Calculations on an unsupported (110) film with a thickness of 2.28 nm, made of cubic copper (No. 225) (18-atomic-layer-thick film) with PBEsol on rescaled r2SCAN geometries (remark: not checked against measurements) yield a per-atom excess energy E_exc vs. bulk (0 K) of 0.117 eV atom⁻¹ and an excess energy normalized by the nominal surface area at 0 K of 1.87 J/m².
Calculations on an unsupported (100) film with a thickness of 1.72 nm, made of tetragonal tantalum arsenide (No. 109) (10-atomic-layer-thick film) with PBEsol on rescaled r2SCAN geometries (remark: not checked against measurements) yield a per-atom excess energy E_exc vs. bulk (0 K) of 0.319 eV atom⁻¹ and an excess energy normalized by the nominal surface area at 0 K of 2.57 J/m².
Calculations on an unsupported (111) film with a thickness of 1.38 nm, made of cubic aluminum (No. 225) (6-atomic-layer-thick film) with RPBE on rescaled r2SCAN geometries (remark: not checked against measurements) yield a per-atom excess energy E_exc vs. bulk (0 K) of 0.111 eV atom⁻¹ and an excess energy normalized by the nominal surface area at 0 K of 0.75 J/m².
With PBEsol on rescaled r2SCAN geometries, we obtain for an unsupported Ø 1.65 nm nanowire with [010] axial orientation, made of orthorhombic nickel monosilicide (No. 62) (60 atoms per unit cell, composition Ni30Si30) (remark: not checked against measurements; partly reconstructed from the ideal cut) a per-atom excess energy E_exc vs. bulk (0 K) of 0.412 eV atom⁻¹ and an excess energy normalized by the nominal surface area at 0 K of 2.30 J/m².
Calculations on a free-standing 0.41 nm diameter [110] nanowire of TaP (I41md) (4 atoms per repeat, as Ta2P2) with DFT-r2SCAN (remark: not checked against measurements; magnetic here, unlike the bulk, perhaps spuriously) yield a per-atom excess energy E_exc vs. bulk (0 K) of 1.955 eV atom⁻¹ and an excess energy normalized by the nominal surface area at 0 K of 2.05 J/m².
Calculations on an unsupported Ø 0.8 nm nanowire with [100] axial orientation, made of tetragonal copper dialuminide (No. 140) (21 atoms per unit cell, composition Al14Cu7) with PBEsol on rescaled r2SCAN geometries (remark: not checked against measurements) yield a per-atom excess energy E_exc vs. bulk (0 K) of 0.681 eV atom⁻¹ and an excess energy normalized by the nominal surface area at 0 K of 1.51 J/m².
With RPBE on rescaled r2SCAN geometries, we obtain for an unsupported (010) film with a thickness of 0.91 nm, made of orthorhombic titanium monosilicide (No. 62) (5-atomic-layer-thick film) (remark: not checked against measurements) a per-atom excess energy E_exc vs. bulk (0 K) of 0.357 eV atom⁻¹ and an excess energy normalized by the nominal surface area at 0 K of 1.73 J/m².
With DFT-PBEsol, we obtain for a free-standing 0.64 nm thick (10-10) film of Co (P63/mmc) (6 atomic layers, both faces Co-terminated and cut 0.71 Å above the next layer) (remark: not checked against measurements) a per-atom excess energy E_exc vs. bulk (0 K) of 0.545 eV atom⁻¹ and an excess energy normalized by the nominal surface area at 0 K of 2.69 J/m².
With DFT-r2SCAN, we obtain for a free-standing 1.21 nm diameter [100] nanowire of Rh (Fm-3m) (32 atoms per repeat) (remark: not checked against measurements; magnetic here, unlike the bulk, perhaps spuriously) a per-atom excess energy E_exc vs. bulk (0 K) of 0.787 eV atom⁻¹ and an excess energy normalized by the nominal surface area at 0 K of 2.78 J/m².
With DFT-PBEsol, we obtain for an unsupported (110) film with a thickness of 0.8 nm, made of cubic cobalt aluminide (No. 221) (4-atomic-layer-thick film) (remark: not checked against measurements) a per-atom excess energy E_exc vs. bulk (0 K) of 0.430 eV atom⁻¹ and an excess energy normalized by the nominal surface area at 0 K of 2.44 J/m².
Calculations on an unsupported Ø 0.55 nm nanowire with [001] axial orientation, made of orthorhombic titanium disilicide (No. 63) (6 atoms per unit cell, composition Ti2Si4) with RPBE on rescaled r2SCAN geometries (remark: not checked against measurements) yield a per-atom excess energy E_exc vs. bulk (0 K) of 0.972 eV atom⁻¹ and an excess energy normalized by the nominal surface area at 0 K of 1.48 J/m².
Calculations on an unsupported (110) film with a thickness of 0.38 nm, made of cubic nickel disilicide (No. 225) (2-atomic-layer-thick film) with RPBE on rescaled r2SCAN geometries (remark: not checked against measurements) yield a per-atom excess energy E_exc vs. bulk (0 K) of 0.462 eV atom⁻¹ and an excess energy normalized by the nominal surface area at 0 K of 1.05 J/m².
With RPBE on rescaled r2SCAN geometries, we obtain for an unsupported Ø 0.43 nm nanowire with [2-1-10] axial orientation, made of hexagonal tantalum nitride (No. 187) (4 atoms per unit cell, composition Ta2N2) (remark: not checked against measurements) a per-atom excess energy E_exc vs. bulk (0 K) of 1.775 eV atom⁻¹ and an excess energy normalized by the nominal surface area at 0 K of 2.80 J/m².
Calculations on an unsupported (10-10) film with a thickness of 0.56 nm, made of hexagonal molybdenum phosphide (No. 187) (asymmetric slab of 4 atomic layers, P-terminated top surface) with RPBE on rescaled r2SCAN geometries (remark: not checked against measurements) yield a per-atom excess energy E_exc vs. bulk (0 K) of 0.615 eV atom⁻¹ and an excess energy normalized by the nominal surface area at 0 K of 1.89 J/m².
Calculations on a free-standing 1.32 nm diameter [100] nanowire of Ta (Im-3m) (25 atoms per repeat) with DFT-r2SCAN (remark: not checked against measurements; magnetic here, unlike the bulk, perhaps spuriously) yield a per-atom excess energy E_exc vs. bulk (0 K) of 0.928 eV atom⁻¹ and an excess energy normalized by the nominal surface area at 0 K of 2.71 J/m².
Calculations on an unsupported Ø 1.52 nm nanowire with [100] axial orientation, made of cubic niobium (No. 229) (33 atoms in one repeat length) with RPBE on rescaled r2SCAN geometries (remark: not checked against measurements) yield a per-atom excess energy E_exc vs. bulk (0 K) of 0.629 eV atom⁻¹ and an excess energy normalized by the nominal surface area at 0 K of 2.07 J/m².
Calculations on a free-standing 0.55 nm diameter [110] nanowire of Mo2N (I41/amd) (12 atoms per repeat, as Mo8N4) with DFT-r2SCAN (remark: not checked against measurements; partly reconstructed from the ideal cut; magnetic here, unlike the bulk, perhaps spuriously) yield a per-atom excess energy E_exc vs. bulk (0 K) of 1.433 eV atom⁻¹ and an excess energy normalized by the nominal surface area at 0 K of 2.65 J/m².
With RPBE on rescaled r2SCAN geometries, we obtain for an unsupported (111) film with a thickness of 0.61 nm, made of cubic titanium nitride (No. 225) (5 atomic planes thick, titanium outermost on each side) (remark: not checked against measurements) an excess energy with respect to bulk at 0 K with metallic titanium as the reference for surplus atoms of 0.327 eV atom⁻¹ and a 0 K surface excess energy per nominal area with a metallic Ti reservoir for off-stoichiometric atoms of 1.65 J/m².
With DFT-r2SCAN, we obtain for an unsupported Ø 0.78 nm nanowire with [100] axial orientation, made of cubic cobalt monosilicide (No. 198) (20 atoms per unit cell, composition Co10Si10) (remark: not checked against measurements; magnetic here, unlike the bulk, perhaps spuriously) a per-atom excess energy E_exc vs. bulk (0 K) of 0.787 eV atom⁻¹ and an excess energy normalized by the nominal surface area at 0 K of 2.34 J/m².
With DFT-r2SCAN, we obtain for an unsupported (110) film with a thickness of 2.27 nm, made of tetragonal tungsten disilicide (No. 139) (10-atomic-layer-thick film) (remark: not checked against measurements) a per-atom excess energy E_exc vs. bulk (0 K) of 0.179 eV atom⁻¹ and an excess energy normalized by the nominal surface area at 0 K of 2.43 J/m².
With DFT-r2SCAN, we obtain for a free-standing 3.02 nm thick (0001) film of Os (P63/mmc) (14 atomic layers) (remark: not checked against measurements) a per-atom excess energy E_exc vs. bulk (0 K) of 0.185 eV atom⁻¹ and an excess energy normalized by the nominal surface area at 0 K of 3.18 J/m².
Calculations on an unsupported (111) film with a thickness of 3.03 nm, made of cubic AlIr (No. 221) (35 atomic planes thick, aluminum outermost on each side) with DFT-r2SCAN (remark: not checked against measurements) yield an excess energy with respect to bulk at 0 K with metallic aluminum as the reference for surplus atoms of 0.076 eV atom⁻¹ and a 0 K surface excess energy per nominal area with a metallic Al reservoir for off-stoichiometric atoms of 1.36 J/m².
Calculations on an unsupported (110) film with a thickness of 1.47 nm, made of cubic rhodium aluminide (No. 221) (7-atomic-layer-thick film) with RPBE on rescaled r2SCAN geometries (remark: not checked against measurements) yield a per-atom excess energy E_exc vs. bulk (0 K) of 0.184 eV atom⁻¹ and an excess energy normalized by the nominal surface area at 0 K of 1.60 J/m².
Calculations on an unsupported (110) film with a thickness of 0.78 nm, made of cubic trimolybdenum silicide (No. 223) (9 atomic planes thick, silicon outermost on each side) with DFT-r2SCAN (remark: not checked against measurements) yield an energy per atom relative to the bulk crystal at 0 K (excess atoms referenced to diamond-structure Si) of 0.395 eV atom⁻¹ and an excess energy per unit nominal surface area at 0 K with diamond-structure silicon as the reference for surplus atoms of 1.68 J/m².